Relaxed structures from a DFT study of atomic F adsorbed on Ir(211) precovered with 12.8 F per nm²

They can include metastable forms and reference structures, such as a clean host or a free molecule. Learned potentials proposed many of the starting structures, and made any amorphous part.

A slab (F15Ir72), relaxed in rev-vdW-DF2 with the first 36 atoms held:
87
Lattice="10.5678 0 0 -2.1136 10.3543 0 0 0 22.5" pbc="T T F"
Ir 9.511 0.863 6
Ir 7.397 2.589 6
Ir 5.284 4.314 6
Ir 3.17 6.04 6
Ir 1.057 7.766 6
Ir -1.057 9.492 6
Ir 3.523 0 6.788
Ir 1.409 1.726 6.788
Ir -0.705 3.451 6.788
Ir 7.75 5.177 6.788
Ir 5.636 6.903 6.788
Ir 3.523 8.629 6.788
Ir 5.988 0.863 7.575
Ir 3.875 2.589 7.575
Ir 1.761 4.314 7.575
Ir -0.352 6.04 7.575
Ir 8.102 7.766 7.575
Ir 5.988 9.492 7.575
Ir 0 0 8.363
Ir 8.454 1.726 8.363
Ir 6.341 3.451 8.363
Ir 4.227 5.177 8.363
Ir 2.114 6.903 8.363
Ir 0 8.629 8.363
Ir 2.466 0.863 9.151
Ir 0.352 2.589 9.151
Ir 8.806 4.314 9.151
Ir 6.693 6.04 9.151
Ir 4.579 7.766 9.151
Ir 2.466 9.492 9.151
Ir 7.045 0 9.938
Ir 4.932 1.726 9.938
Ir 2.818 3.451 9.938
Ir 0.705 5.177 9.938
Ir -1.409 6.903 9.938
Ir 7.045 8.629 9.938
Ir 9.497 0.84 10.736
Ir 7.399 2.563 10.711
Ir 5.281 4.303 10.676
Ir 3.158 6.032 10.687
Ir 1.032 7.762 10.706
Ir -1.077 9.474 10.735
Ir 1.402 1.727 11.507
Ir 9.855 3.443 11.513
Ir 7.726 5.157 11.502
Ir 5.615 6.882 11.505
Ir 3.511 8.607 11.504
Ir 1.404 10.334 11.51
Ir 5.999 0.849 12.345
Ir 3.892 2.586 12.295
Ir -0.374 6.043 12.308
Ir 1.766 4.338 12.35
Ir 8.072 7.763 12.354
Ir 5.987 9.469 12.36
Ir 6.335 3.434 13.021
Ir 4.215 5.159 12.997
Ir 2.095 6.901 13.028
Ir 0.056 0.071 13.066
Ir 8.5 1.775 13.059
Ir 0.035 8.678 13.058
Ir 2.509 0.909 13.784
Ir 0.396 2.655 13.804
Ir 8.781 4.333 13.796
Ir 6.644 5.991 13.804
Ir 4.545 7.713 13.807
Ir 2.486 9.466 13.801
Ir 4.976 1.798 14.583
Ir 2.981 3.508 14.578
Ir 0.676 5.308 14.59
Ir 9.065 6.795 14.597
Ir 6.92 8.457 14.643
Ir 4.843 10.239 14.62
F 8.287 1.42 15.103
F -0.263 8.391 15.109
F 8.213 10.053 15.089
F 8.435 3.901 15.635
F 6.188 5.414 15.589
F 4.084 7.164 15.596
F 2.135 9.061 15.645
F 2.25 0.604 15.66
F 0.181 2.374 15.69
F 2.215 4.882 15.916
F 5.913 0.899 16.174
F 4.012 2.797 16.205
F 7.947 7.525 16.218
F 5.804 9.293 16.218
F -0.291 5.88 16.256

A slab (F15Ir72), relaxed in rev-vdW-DF2 with the first 36 atoms held:
87
Lattice="10.5678 0 0 -2.1136 10.3543 0 0 0 22.5" pbc="T T F"
Ir 9.511 0.863 6
Ir 7.397 2.589 6
Ir 5.284 4.314 6
Ir 3.17 6.04 6
Ir 1.057 7.766 6
Ir -1.057 9.492 6
Ir 3.523 0 6.788
Ir 1.409 1.726 6.788
Ir -0.705 3.451 6.788
Ir 7.75 5.177 6.788
Ir 5.636 6.903 6.788
Ir 3.523 8.629 6.788
Ir 5.988 0.863 7.575
Ir 3.875 2.589 7.575
Ir 1.761 4.314 7.575
Ir -0.352 6.04 7.575
Ir 8.102 7.766 7.575
Ir 5.988 9.492 7.575
Ir 0 0 8.363
Ir 8.454 1.726 8.363
Ir 6.341 3.451 8.363
Ir 4.227 5.177 8.363
Ir 2.114 6.903 8.363
Ir 0 8.629 8.363
Ir 2.466 0.863 9.151
Ir 0.352 2.589 9.151
Ir 8.806 4.314 9.151
Ir 6.693 6.04 9.151
Ir 4.579 7.766 9.151
Ir 2.466 9.492 9.151
Ir 7.045 0 9.938
Ir 4.932 1.726 9.938
Ir 2.818 3.451 9.938
Ir 0.705 5.177 9.938
Ir -1.409 6.903 9.938
Ir 7.045 8.629 9.938
Ir 9.498 0.855 10.687
Ir 7.372 2.585 10.706
Ir 5.264 4.297 10.734
Ir 3.156 6.017 10.736
Ir 1.058 7.74 10.711
Ir -1.06 9.48 10.676
Ir 1.388 1.705 11.505
Ir 9.851 3.429 11.504
Ir 7.744 5.157 11.51
Ir 5.629 6.904 11.507
Ir 3.514 8.62 11.513
Ir 1.386 10.334 11.502
Ir 5.966 0.865 12.308
Ir -0.342 6.026 12.345
Ir 8.119 7.763 12.295
Ir 3.845 2.586 12.354
Ir 1.76 4.291 12.36
Ir 5.993 9.515 12.35
Ir 8.435 1.723 13.028
Ir -0.005 8.611 13.021
Ir 8.443 10.336 12.997
Ir 6.375 3.501 13.058
Ir 4.283 5.248 13.066
Ir 2.159 6.952 13.059
Ir 2.417 0.814 13.804
Ir 0.318 2.536 13.807
Ir 8.827 4.288 13.801
Ir 6.736 6.086 13.784
Ir 4.623 7.832 13.804
Ir 2.44 9.511 13.796
Ir 7.016 0.131 14.59
Ir 4.838 1.618 14.597
Ir 2.693 3.279 14.643
Ir 0.615 5.062 14.621
Ir -1.364 6.974 14.583
Ir 7.208 8.685 14.578
F 6.077 3.213 15.109
F 3.986 4.876 15.089
F 1.946 6.597 15.103
F 1.961 0.236 15.589
F -0.143 1.987 15.596
F 8.476 3.884 15.644
F 2.094 9.078 15.635
F 6.477 5.781 15.66
F 4.408 7.551 15.69
F 6.442 10.059 15.916
F 3.72 2.348 16.218
F 1.577 4.115 16.218
F -0.428 6.076 16.174
F 8.24 7.975 16.205
F 6.05 0.702 16.256

A slab (F15Ir72), relaxed in rev-vdW-DF2 with the first 36 atoms held:
87
Lattice="10.5678 0 0 -2.1136 10.3543 0 0 0 22.5" pbc="T T F"
Ir 9.511 0.863 6
Ir 7.397 2.589 6
Ir 5.284 4.314 6
Ir 3.17 6.04 6
Ir 1.057 7.766 6
Ir -1.057 9.492 6
Ir 3.523 0 6.788
Ir 1.409 1.726 6.788
Ir -0.705 3.451 6.788
Ir 7.75 5.177 6.788
Ir 5.636 6.903 6.788
Ir 3.523 8.629 6.788
Ir 5.988 0.863 7.575
Ir 3.875 2.589 7.575
Ir 1.761 4.314 7.575
Ir -0.352 6.04 7.575
Ir 8.102 7.766 7.575
Ir 5.988 9.492 7.575
Ir 0 0 8.363
Ir 8.454 1.726 8.363
Ir 6.341 3.451 8.363
Ir 4.227 5.177 8.363
Ir 2.114 6.903 8.363
Ir 0 8.629 8.363
Ir 2.466 0.863 9.151
Ir 0.352 2.589 9.151
Ir 8.806 4.314 9.151
Ir 6.693 6.04 9.151
Ir 4.579 7.766 9.151
Ir 2.466 9.492 9.151
Ir 7.045 0 9.938
Ir 4.932 1.726 9.938
Ir 2.818 3.451 9.938
Ir 0.705 5.177 9.938
Ir -1.409 6.903 9.938
Ir 7.045 8.629 9.938
Ir 9.49 0.844 10.734
Ir 7.378 2.564 10.73
Ir 5.269 4.289 10.734
Ir 3.171 6.011 10.706
Ir 1.048 7.755 10.68
Ir -1.085 9.487 10.706
Ir 1.396 1.711 11.507
Ir 9.855 3.445 11.505
Ir 7.745 5.168 11.505
Ir 5.624 6.887 11.507
Ir 3.513 8.598 11.47
Ir 1.381 10.339 11.47
Ir 5.989 0.864 12.336
Ir 1.771 4.308 12.303
Ir -0.347 6.047 12.325
Ir 8.094 7.774 12.303
Ir 3.889 2.567 12.36
Ir 5.965 9.501 12.36
Ir 2.094 6.897 13.024
Ir -0.002 8.608 13.024
Ir 0.036 0.044 13.055
Ir 8.497 1.789 13.056
Ir 6.394 3.506 13.056
Ir 4.263 5.221 13.055
Ir 2.426 9.443 13.741
Ir 2.48 0.809 13.798
Ir 0.382 2.623 13.794
Ir 8.846 4.363 13.797
Ir 6.721 6.076 13.794
Ir 4.524 7.769 13.798
Ir 4.825 1.532 14.621
Ir 2.731 3.352 14.609
Ir 0.805 5.221 14.577
Ir -1.387 7.01 14.577
Ir 6.965 8.524 14.609
Ir 4.763 10.211 14.622
F 8.18 1.437 15.081
F 6.113 3.125 15.081
F 4.044 4.874 15.109
F 8.194 10.115 15.109
F 2.174 0.22 15.62
F 0.03 2.238 15.64
F 6.414 5.654 15.64
F 4.008 7.351 15.62
F 8.61 4.074 15.679
F 0.2 6.717 15.908
F 3.706 2.408 16.186
F 1.607 4.347 16.223
F 8.165 7.621 16.223
F 5.846 9.29 16.186
F 5.788 0.618 16.26

A slab (F15Ir72), relaxed in rev-vdW-DF2 with the first 36 atoms held:
87
Lattice="10.5678 0 0 -2.1136 10.3543 0 0 0 22.5" pbc="T T F"
Ir 9.511 0.863 6
Ir 7.397 2.589 6
Ir 5.284 4.314 6
Ir 3.17 6.04 6
Ir 1.057 7.766 6
Ir -1.057 9.492 6
Ir 3.523 0 6.788
Ir 1.409 1.726 6.788
Ir -0.705 3.451 6.788
Ir 7.75 5.177 6.788
Ir 5.636 6.903 6.788
Ir 3.523 8.629 6.788
Ir 5.988 0.863 7.575
Ir 3.875 2.589 7.575
Ir 1.761 4.314 7.575
Ir -0.352 6.04 7.575
Ir 8.102 7.766 7.575
Ir 5.988 9.492 7.575
Ir 0 0 8.363
Ir 8.454 1.726 8.363
Ir 6.341 3.451 8.363
Ir 4.227 5.177 8.363
Ir 2.114 6.903 8.363
Ir 0 8.629 8.363
Ir 2.466 0.863 9.151
Ir 0.352 2.589 9.151
Ir 8.806 4.314 9.151
Ir 6.693 6.04 9.151
Ir 4.579 7.766 9.151
Ir 2.466 9.492 9.151
Ir 7.045 0 9.938
Ir 4.932 1.726 9.938
Ir 2.818 3.451 9.938
Ir 0.705 5.177 9.938
Ir -1.409 6.903 9.938
Ir 7.045 8.629 9.938
Ir 9.493 0.847 10.736
Ir 7.387 2.567 10.73
Ir 5.276 4.284 10.708
Ir 3.159 6.028 10.69
Ir 1.035 7.755 10.702
Ir -1.074 9.48 10.723
Ir 1.391 1.736 11.485
Ir 9.857 3.451 11.518
Ir 7.733 5.162 11.503
Ir 5.609 6.886 11.501
Ir 3.514 8.592 11.503
Ir 1.405 10.323 11.47
Ir 6.011 0.821 12.294
Ir 3.894 2.603 12.297
Ir -0.358 6.032 12.3
Ir 8.056 7.786 12.293
Ir 1.767 4.32 12.354
Ir 5.975 9.479 12.378
Ir 4.205 5.156 13.018
Ir 2.087 6.88 13.014
Ir 0.024 8.669 13.049
Ir 0.058 0.065 13.063
Ir 8.51 1.78 13.063
Ir 6.379 3.491 13.056
Ir 2.512 0.893 13.745
Ir 0.405 2.624 13.813
Ir 8.839 4.37 13.806
Ir 6.658 6.047 13.793
Ir 4.544 7.722 13.812
Ir 2.457 9.45 13.792
Ir 4.844 1.583 14.541
Ir 9.073 6.859 14.536
Ir 2.959 3.393 14.616
Ir 0.668 5.36 14.622
Ir 6.97 8.475 14.635
Ir 4.773 10.243 14.63
F 8.213 1.437 15.094
F 6.08 3.14 15.11
F -0.266 8.419 15.14
F 8.262 10.07 15.112
F 8.503 3.954 15.645
F 6.244 5.578 15.61
F 4.135 7.223 15.621
F 2.083 8.972 15.625
F 0.147 2.266 15.68
F 2.453 5.109 15.66
F 5.728 0.727 16.213
F 8.023 7.495 16.213
F 5.851 9.324 16.177
F 3.083 2.759 16.425
F 0.076 5.565 16.431

A slab (F15Ir72), relaxed in rev-vdW-DF2 with the first 36 atoms held:
87
Lattice="10.5678 0 0 -2.1136 10.3543 0 0 0 22.5" pbc="T T F"
Ir 9.511 0.863 6
Ir 7.397 2.589 6
Ir 5.284 4.314 6
Ir 3.17 6.04 6
Ir 1.057 7.766 6
Ir -1.057 9.492 6
Ir 3.523 0 6.788
Ir 1.409 1.726 6.788
Ir -0.705 3.451 6.788
Ir 7.75 5.177 6.788
Ir 5.636 6.903 6.788
Ir 3.523 8.629 6.788
Ir 5.988 0.863 7.575
Ir 3.875 2.589 7.575
Ir 1.761 4.314 7.575
Ir -0.352 6.04 7.575
Ir 8.102 7.766 7.575
Ir 5.988 9.492 7.575
Ir 0 0 8.363
Ir 8.454 1.726 8.363
Ir 6.341 3.451 8.363
Ir 4.227 5.177 8.363
Ir 2.114 6.903 8.363
Ir 0 8.629 8.363
Ir 2.466 0.863 9.151
Ir 0.352 2.589 9.151
Ir 8.806 4.314 9.151
Ir 6.693 6.04 9.151
Ir 4.579 7.766 9.151
Ir 2.466 9.492 9.151
Ir 7.045 0 9.938
Ir 4.932 1.726 9.938
Ir 2.818 3.451 9.938
Ir 0.705 5.177 9.938
Ir -1.409 6.903 9.938
Ir 7.045 8.629 9.938
Ir 9.492 0.862 10.71
Ir 7.38 2.574 10.747
Ir 5.274 4.299 10.74
Ir 3.153 6.014 10.746
Ir 1.061 7.746 10.716
Ir -1.06 9.48 10.682
Ir 1.401 1.694 11.477
Ir 9.84 3.449 11.483
Ir 7.734 5.161 11.514
Ir 5.62 6.893 11.513
Ir 3.507 8.615 11.517
Ir 1.391 10.325 11.518
Ir 5.96 0.843 12.307
Ir 3.841 2.56 12.311
Ir 1.772 4.31 12.301
Ir -0.36 6.032 12.298
Ir 8.104 7.764 12.29
Ir 5.989 9.481 12.296
Ir -0.026 8.607 13.024
Ir 8.441 10.342 13.03
Ir 8.477 1.76 13.106
Ir 6.352 3.482 13.109
Ir 4.273 5.211 13.094
Ir 2.141 6.937 13.101
Ir 2.423 0.849 13.824
Ir 0.373 2.579 13.755
Ir 8.847 4.337 13.804
Ir 6.741 6.099 13.796
Ir 4.614 7.822 13.809
Ir 2.454 9.518 13.828
Ir 4.851 1.656 14.579
Ir 2.702 3.324 14.593
Ir 0.636 5.08 14.576
Ir -1.343 6.989 14.573
Ir 7.136 8.708 14.57
Ir 4.918 10.33 14.573
F 3.993 4.877 15.138
F 8.371 1.453 15.212
F 6.108 3.196 15.179
F 1.924 6.593 15.165
F 1.915 0.318 15.609
F 2.049 9.067 15.638
F 8.489 3.992 15.654
F 6.498 5.807 15.674
F 4.346 7.404 15.651
F 4.609 1.35 16.424
F 0.382 4.806 16.432
F -1.092 7.209 16.413
F 7.303 8.99 16.413
F 4.655 10.009 16.411
F 2.518 3.077 16.46

A slab (F15Ir72), relaxed in rev-vdW-DF2 with the first 36 atoms held:
87
Lattice="10.5678 0 0 -2.1136 10.3543 0 0 0 22.5" pbc="T T F"
Ir 9.511 0.863 6
Ir 7.397 2.589 6
Ir 5.284 4.314 6
Ir 3.17 6.04 6
Ir 1.057 7.766 6
Ir -1.057 9.492 6
Ir 3.523 0 6.788
Ir 1.409 1.726 6.788
Ir -0.705 3.451 6.788
Ir 7.75 5.177 6.788
Ir 5.636 6.903 6.788
Ir 3.523 8.629 6.788
Ir 5.988 0.863 7.575
Ir 3.875 2.589 7.575
Ir 1.761 4.314 7.575
Ir -0.352 6.04 7.575
Ir 8.102 7.766 7.575
Ir 5.988 9.492 7.575
Ir 0 0 8.363
Ir 8.454 1.726 8.363
Ir 6.341 3.451 8.363
Ir 4.227 5.177 8.363
Ir 2.114 6.903 8.363
Ir 0 8.629 8.363
Ir 2.466 0.863 9.151
Ir 0.352 2.589 9.151
Ir 8.806 4.314 9.151
Ir 6.693 6.04 9.151
Ir 4.579 7.766 9.151
Ir 2.466 9.492 9.151
Ir 7.045 0 9.938
Ir 4.932 1.726 9.938
Ir 2.818 3.451 9.938
Ir 0.705 5.177 9.938
Ir -1.409 6.903 9.938
Ir 7.045 8.629 9.938
Ir 9.506 0.856 10.682
Ir 7.371 2.588 10.72
Ir 5.271 4.301 10.742
Ir 3.152 6.017 10.741
Ir 1.047 7.75 10.742
Ir -1.052 9.465 10.72
Ir 1.402 1.691 11.48
Ir 9.832 3.438 11.48
Ir 7.735 5.159 11.518
Ir 5.626 6.886 11.513
Ir 3.509 8.614 11.513
Ir 1.396 10.336 11.518
Ir 5.984 0.85 12.297
Ir 3.847 2.572 12.307
Ir 1.755 4.306 12.296
Ir -0.362 6.009 12.307
Ir 8.091 7.759 12.296
Ir 5.992 9.494 12.288
Ir 8.454 1.705 13.039
Ir 8.434 10.35 13.039
Ir 6.357 3.478 13.109
Ir 4.25 5.221 13.091
Ir 2.152 6.933 13.092
Ir 0.024 8.649 13.109
Ir 2.429 0.889 13.819
Ir 0.344 2.577 13.76
Ir 8.84 4.282 13.819
Ir 6.732 6.079 13.81
Ir 4.635 7.833 13.796
Ir 2.497 9.536 13.81
Ir 7.129 0.083 14.572
Ir 4.883 1.669 14.571
Ir 2.709 3.347 14.583
Ir 0.626 5.048 14.583
Ir 9.115 6.843 14.571
Ir 7.111 8.725 14.571
F 3.97 4.913 15.142
F 1.909 6.596 15.143
F 6.091 3.225 15.186
F -0.169 8.337 15.186
F 1.945 0.462 15.632
F 8.519 3.722 15.631
F 6.376 5.741 15.655
F 4.393 7.535 15.674
F 2.237 9.119 15.655
F 7.318 0.406 16.406
F 4.632 1.341 16.412
F 2.523 3.088 16.448
F 0.408 4.811 16.447
F 8.842 6.53 16.412
F 7.395 8.978 16.404

A slab (F15Ir72), relaxed in rev-vdW-DF2 with the first 36 atoms held:
87
Lattice="10.5678 0 0 -2.1136 10.3543 0 0 0 22.5" pbc="T T F"
Ir 9.511 0.863 6
Ir 7.397 2.589 6
Ir 5.284 4.314 6
Ir 3.17 6.04 6
Ir 1.057 7.766 6
Ir -1.057 9.492 6
Ir 3.523 0 6.788
Ir 1.409 1.726 6.788
Ir -0.705 3.451 6.788
Ir 7.75 5.177 6.788
Ir 5.636 6.903 6.788
Ir 3.523 8.629 6.788
Ir 5.988 0.863 7.575
Ir 3.875 2.589 7.575
Ir 1.761 4.314 7.575
Ir -0.352 6.04 7.575
Ir 8.102 7.766 7.575
Ir 5.988 9.492 7.575
Ir 0 0 8.363
Ir 8.454 1.726 8.363
Ir 6.341 3.451 8.363
Ir 4.227 5.177 8.363
Ir 2.114 6.903 8.363
Ir 0 8.629 8.363
Ir 2.466 0.863 9.151
Ir 0.352 2.589 9.151
Ir 8.806 4.314 9.151
Ir 6.693 6.04 9.151
Ir 4.579 7.766 9.151
Ir 2.466 9.492 9.151
Ir 7.045 0 9.938
Ir 4.932 1.726 9.938
Ir 2.818 3.451 9.938
Ir 0.705 5.177 9.938
Ir -1.409 6.903 9.938
Ir 7.045 8.629 9.938
Ir 9.502 0.847 10.745
Ir 7.402 2.567 10.717
Ir 5.28 4.307 10.686
Ir 3.164 6.035 10.686
Ir 1.034 7.766 10.717
Ir -1.071 9.479 10.744
Ir 1.399 1.713 11.515
Ir 9.846 3.438 11.519
Ir 7.73 5.157 11.509
Ir 5.617 6.879 11.512
Ir 3.507 8.605 11.509
Ir 1.399 10.334 11.518
Ir 5.968 0.846 12.305
Ir 3.883 2.59 12.295
Ir 1.761 4.323 12.295
Ir -0.365 6.017 12.304
Ir 8.072 7.738 12.311
Ir 5.968 9.457 12.31
Ir 6.334 3.432 13.035
Ir 4.209 5.155 13.015
Ir 2.096 6.892 13.035
Ir 0.036 0.044 13.12
Ir 8.48 1.744 13.109
Ir 0.013 8.657 13.109
Ir 2.529 0.922 13.8
Ir 0.398 2.662 13.8
Ir 8.792 4.342 13.813
Ir 6.669 6.021 13.822
Ir 4.566 7.738 13.822
Ir 2.496 9.482 13.812
Ir 4.999 1.83 14.575
Ir 2.901 3.553 14.577
Ir 0.793 5.263 14.575
Ir 9.113 6.834 14.575
Ir 6.973 8.54 14.582
Ir 4.874 10.296 14.575
F 8.276 1.443 15.188
F -0.241 8.397 15.187
F 8.238 10.089 15.176
F 8.469 3.915 15.645
F 6.228 5.465 15.602
F 4.109 7.195 15.602
F 2.142 9.082 15.645
F 2.28 0.626 15.675
F 0.158 2.36 15.676
F 5.223 1.996 16.424
F 3.041 3.724 16.436
F 0.916 5.524 16.422
F 8.856 6.506 16.414
F 6.724 8.234 16.427
F 4.604 9.977 16.414

A slab (F14Ir72), relaxed in rev-vdW-DF2 with the first 36 atoms held:
86
Lattice="10.5678 0 0 -2.1136 10.3543 0 0 0 22.5" pbc="T T F"
Ir 9.511 0.863 6
Ir 7.397 2.589 6
Ir 5.284 4.314 6
Ir 3.17 6.04 6
Ir 1.057 7.766 6
Ir -1.057 9.492 6
Ir 3.523 0 6.788
Ir 1.409 1.726 6.788
Ir -0.705 3.451 6.788
Ir 7.75 5.177 6.788
Ir 5.636 6.903 6.788
Ir 3.523 8.629 6.788
Ir 5.988 0.863 7.575
Ir 3.875 2.589 7.575
Ir 1.761 4.314 7.575
Ir -0.352 6.04 7.575
Ir 8.102 7.766 7.575
Ir 5.988 9.492 7.575
Ir 0 0 8.363
Ir 8.454 1.726 8.363
Ir 6.341 3.451 8.363
Ir 4.227 5.177 8.363
Ir 2.114 6.903 8.363
Ir 0 8.629 8.363
Ir 2.466 0.863 9.151
Ir 0.352 2.589 9.151
Ir 8.806 4.314 9.151
Ir 6.693 6.04 9.151
Ir 4.579 7.766 9.151
Ir 2.466 9.492 9.151
Ir 7.045 0 9.938
Ir 4.932 1.726 9.938
Ir 2.818 3.451 9.938
Ir 0.705 5.177 9.938
Ir -1.409 6.903 9.938
Ir 7.045 8.629 9.938
Ir 7.4 2.567 10.712
Ir 5.272 4.307 10.686
Ir 3.164 6.034 10.687
Ir 1.029 7.758 10.717
Ir -1.073 9.478 10.747
Ir 9.5 0.843 10.751
Ir 1.404 1.706 11.516
Ir 9.863 3.431 11.482
Ir 7.719 5.168 11.473
Ir 5.613 6.881 11.519
Ir 3.505 8.606 11.514
Ir 1.4 10.334 11.521
Ir 5.969 0.85 12.308
Ir 3.875 2.589 12.296
Ir 1.759 4.326 12.294
Ir -0.351 6.047 12.297
Ir 8.078 7.736 12.319
Ir 5.968 9.456 12.315
Ir 6.346 3.436 13.042
Ir 4.21 5.151 13.02
Ir 2.105 6.894 13.037
Ir 0.028 0.043 13.126
Ir 8.481 1.755 13.114
Ir 0.022 8.669 13.105
Ir 8.792 4.337 13.749
Ir 2.522 0.921 13.806
Ir 0.374 2.667 13.794
Ir 6.681 5.998 13.825
Ir 4.568 7.742 13.827
Ir 2.501 9.489 13.816
Ir 4.994 1.836 14.572
Ir 2.884 3.55 14.574
Ir 0.74 5.22 14.57
Ir 9.074 6.761 14.594
Ir 6.976 8.527 14.587
Ir 4.895 10.318 14.578
F 8.207 1.569 15.217
F -0.256 8.345 15.162
F 8.221 10.098 15.184
F 6.263 5.395 15.611
F 4.123 7.203 15.611
F 2.141 9.087 15.647
F 2.258 0.616 15.678
F 0.092 2.415 15.685
F 5.18 1.973 16.429
F 3.003 3.711 16.436
F 0.995 5.651 16.373
F 6.726 8.222 16.432
F 4.628 9.993 16.415
F 8.855 6.475 16.455
